Computed values

(-121) Ba8AlRh7F40 surface (P-1); r2SCAN; specific surface energy 0.5 J m⁻²
(100) Ru4ZnP2 surface (Pnma); RPBE; specific surface energy 1.4 J m⁻²